First-principles data

PdSbF6 [Fm-3m] was studied in DFT (r2SCAN), where its N(E_F) equals 0.14 per eV per atom.
Within DFT (r2SCAN), V4Mo3Sn [P4/mmm] is found to have a N(E_F) of 0.52 per eV per atom.
ScMn3Ge2 [P6_3/mmc] was studied in DFT (r2SCAN), where its N(E_F) equals 0.58 per eV per atom.
Within DFT (r2SCAN), Pd3AgZn4 [Pmmm] is found to have a N(E_F) of 0.29 per eV per atom.
Hf2Ni3PdAl2 [P-4m2] was studied in DFT (r2SCAN), where its N(E_F) equals 0.65 per eV per atom.
Within DFT (r2SCAN), BaMgAuSn2 [I-4m2] is found to have a N(E_F) of 0.25 per eV per atom.
Within DFT (r2SCAN), FePd4Ag2 [R-3m] is found to have a N(E_F) of 0.61 per eV per atom.
TaW [P4/nmm] was studied in DFT (r2SCAN), where its N(E_F) equals 0.60 per eV per atom.
Within DFT (r2SCAN), Sr2AgAu4Al3 [P-4m2] is found to have a N(E_F) of 0.42 per eV per atom.
Within DFT (r2SCAN), Sc3WC3 [Cmcm] is found to have a N(E_F) of 0.56 per eV per atom.
Within DFT (r2SCAN), Ca2Ag3ZnAl4 [P-4m2] is found to have a N(E_F) of 0.40 per eV per atom.
Within DFT (r2SCAN), Y4RuIr [P21/c] is found to have a N(E_F) of 0.47 per eV per atom.
La4Pd5Pt2 [P2/m] was studied in DFT (r2SCAN), where its N(E_F) equals 0.52 per eV per atom.
Sr3PtGa3Ge2 [P-62m] was studied in DFT (r2SCAN), where its N(E_F) equals 0.36 per eV per atom.
UNiRuPt [Pmmm] was studied in DFT (r2SCAN), where its N(E_F) equals 0.85 per eV per atom.
Ag3ZrBr8 [R-3m] was studied in r2SCAN+rVV10, where its N(E_F) equals 0.56 per eV per atom.